DFT results

With r²SCAN+rVV10, we obtain for monoclinic Sc₄Bi₂AsTe (P2/m) a ρλ product along the least favorable axis of 26.2 ×10⁻¹⁶ Ω m². Calculations on CeEu2TaO6 (P21/c) with r²SCAN+U yield a separation of the two highest valence bands in the VBM spin channel of 0.00 eV. With HSE06, we obtain for triclinic Sr₂NpO₅(OH) (P1) a calculated bandgap of 3.09 eV. Calculations on triclinic C₁₆H₁₈Se₂ (P1̄) with r²SCAN+rVV10 yield a calculated bandgap of 2.91 eV. With HSE06, we obtain for orthorhombic Na₂PuF₆ (Immm) a calculated minimum direct energy gap of 3.64 eV. Calculations on rhombohedral Ca₃EuBr₈ (R3̄m) with r²SCAN+rVV10 yield a volume per atom of 32.9 A^3/atom. Calculations on tetragonal Ba₂CaO₂F₂ (I4/mmm) with r2SCAN yield a hole eff. mass (ab plane) of 0.96 m_e. With r2SCAN, we obtain for hexagonal Ti₄CuZnC₂ (P6̄m2) a magnetic polarization J of 0.041 T and a degree of spin polarisation at the Fermi energy of 1 %. With r²SCAN+U, we obtain for tetragonal Ce₃PuO₄Cl₄ (P4mm) a ΔE_hull of 1 meV atom⁻¹ and a density ρ of 6.36 g/cm^3. Calculations on rhombohedral CaPd₄CuGa₂ (R3̄m) with r2SCAN yield an absorption cross section per unit volume of a small sphere in water from 400 to 700 nm of 27 μm²/μm³ and an absorption cross section per unit volume of a small sphere in water from 700 to 1350 nm of 6.0 μm²/μm³. With r2SCAN, we obtain for tetragonal LaY₅Al₄ (P4/mmm) a free-carrier plasma energy without interband screening of 2.81 eV, a minimum unscreened plasma energy over polarizations of 2.03 eV, a lowest bulk plasmon energy of 12.86 eV, a plasmonic quality factor −ε1/ε2 at 633 nm of 0.12, an opaque-surface solar absorptance α_sol of 40 % and a fraction of daylight transmitted by a 10-nm-thick film of 18 %. Calculations on C6H11BrO2 (P21/c) with r²SCAN+rVV10 yield an electron density-of-states effective mass of 7.2 m_e, a conduction-band effective DOS at 300 K of 4.8e+20 cm⁻³, an energy separation to the next conduction band of 0.00 eV, a hole effective mass of 7.9 m_e, a valence band DOS mass of 12 m_e and an effective density of states in the valence band at 300 K of 1e+21 cm⁻³.